DFT results

Compound, System, Method, Remark, Change in adsorption energy relative to the clean surface (positive = weaker binding) [eV]
O(ads) on Ru(10-15) precovered with C5H5 at 1.8 groups/nm², periodic surface cell of 1.69 square nanometres, r2SCAN+rVV10//rev-vdW-DF2, the same calculation in rev-vdW-DF2 missed its lab check on clean surfaces; the clean surface's cell may differ in width, -0.13
Al(CH3)3 adsorbed on Mo(321) with a precoverage of 3.0 (CH3)3CN nm⁻², periodic surface cell of 1.67 square nanometres, RPBE//rev-vdW-DF2, the same calculation in rev-vdW-DF2 missed its lab check on clean surfaces; it may split as it lands; an adsorbed state may be short-lived; the layer has a lower arrangement that the search missed; the search may have missed a lower arrangement of the layer; the clean surface's cell may differ in width, 1.85